Relaxed structures from a DFT study of the aqueous cleavage of the Si-O bond of SiF3-OSiF3 (a cluster model of SiO2) by water; 3 further explicit waters

They can include metastable forms and fragments. Learned potentials proposed many of the starting structures.

The products' complex (6 F, 8 H, 5 O and 2 Si atoms, singlet), relaxed in B3LYP-D4 in a continuum of water:
21
pbc="F F F"
F 2.636 0.383 0.22
Si 2.092 0.702 -1.238
F 3.35 1.159 -2.094
F 1.188 2.002 -1.113
O 1.414 -0.528 -1.975
Si -0.641 -1.693 0.934
F 0.433 -1.36 2.104
F -0.757 -3.286 1.414
F -2.197 -1.401 1.299
O -0.222 1.94 2.143
O -0.446 0.049 0.405
O -0.209 -2.083 -0.622
O -1.998 0.801 -1.519
H 0.708 2.059 2.394
H -0.684 1.758 2.977
H -0.375 0.773 1.116
H -1.064 0.378 -0.333
H -0.173 -3.03 -0.832
H 0.771 -1.141 -1.508
H -2.324 1.71 -1.418
H -1.5 0.807 -2.353
